Simulation summary

gold indium antimonide (Au$_{2}$InSb) (P2$_{1}$/m), ordered, space group P21/m, 60% unlike pairs
functional: DFT-PBEsol
density of states within about 0.4 eV of the Fermi level: 0.408 states/eV per atom

LN-type ZnTiO$_{3}$
functional: hybrid DFT (HSE06)
calculated band gap: 4.61 eV
measured: ZnTiO3 (R-3): band gap 3.1 eV

In2Ga5P6Sb (R3m)
functional: hybrid DFT (HSE06)
calculated smallest direct gap: 0.706 eV

Zr$_{4}$CoRh$_{5}$Sn$_{4}$ intermetallic (Pm)
functional: DFT-PBEsol
volume: 18.0 Å³ per atom

ordered Sc$_{2}$Se$_{1.5}$Te$_{1.5}$ (R-3m), biaxial ε$_{∥}$ = -1.5%, (0001) plane
functional: rev-vdW-DF2
energy relative to the unstrained cell: 3.945 meV/atom
mean in-plane stress, positive in tension: -1.453 GPa

ordered Mg$_{2}$Sn$_{0.5}$Si$_{0.5}$O$_{4}$ (P3m1), uniaxial strain ∥ [1-100]: +1%
functional: DFT-PBEsol
hole mass (harmonic mean over directions): 3.394 m_e
energy relative to the unstrained cell: 0.211 meV/atom
uniaxial stress, positive in tension: 0.637 GPa

fcc Ar (Fm-3m), at 1.5 GPa
functional: rVV10
mean electron effective mass: 0.49 electron masses
measured: Ar (solid, Fm-3m) at ambient pressure: electron mass 0.45 m_e (from Wannier series of CH3I impurity, impurity exciton spectra)

Ba$_{2}$ScBiSn$_{2}$O$_{9}$ (Cmmm)
functional: DFT (r2SCAN)
onset of strong absorption (10 per μm): 3.306 eV
reflectance at 589 nm: 17.07 %
refractive index at 589 nm: 2.408
extinction coefficient at 589 nm: 0.000
refractive index at 193 nm: 1.960
extinction coefficient at 193 nm: 0.680